{"compound": "Ra₂MnTaO₆", "space_group": "I4/mmm", "method": "r2SCAN+U", "conduction-band effective mass [mₑ]": 0.52}
{"compound": "LaBiO₂Se", "space_group": "P2₁/m", "method": "r²SCAN", "conduction-band effective mass [mₑ]": 0.93}